First-principles data

Within r2SCAN meta-GGA, TlSbTeO$_6$ [P312, No. 149] (under biaxial strain of -2% in the (0001) plane) (remark: without LO-TO splitting) is found to have a highest optical phonon frequency at Γ of 700 1/cm.

InAl3P2As2 [P-4m2] was studied in r2SCAN meta-GGA (remark: without LO-TO splitting), where its highest optical phonon frequency at Γ equals 428 1/cm.